MgCo5 (space group P-62m), on the lattice of MgRh5
functional: PBEsol+DMFT
remark: doubtful: a control may not isolate what it is meant to, or may not be quite as described
quasiparticle mass enhancement 1/Z: 3.412

Ru2Ir (space group P-6m2)
functional: PBEsol+DMFT
remark: doubtful: differences from other cells or methods may come from unequal k-meshes, smearings or other settings
quasiparticle mass enhancement 1/Z: 1.127

ordered W1.5Mo1.5Al (space group R32)
functional: PBEsol+DMFT
remark: doubtful: differences from other cells or methods may come from unequal k-meshes, smearings or other settings
quasiparticle mass enhancement 1/Z: 1.052

PdAuO2 (space group R-3m)
functional: PBEsol+DMFT
remark: doubtful: the result may have an error that comes from the set-up or the analysis
quasiparticle mass enhancement 1/Z: 1.029

RuIrAu2 (space group I-4m2)
functional: PBEsol+DMFT
remark: doubtful: differences from other cells or methods may come from unequal k-meshes, smearings or other settings
quasiparticle mass enhancement 1/Z: 1.203

WCoCuAl (space group P4mm)
functional: PBEsol+DMFT
remark: doubtful: differences from other cells or methods may come from unequal k-meshes, smearings or other settings
quasiparticle mass enhancement 1/Z: 1.308

Ru2Pt (space group P-6m2)
functional: PBEsol+DMFT
remark: doubtful: differences from other cells or methods may come from unequal k-meshes, smearings or other settings
quasiparticle mass enhancement 1/Z: 1.161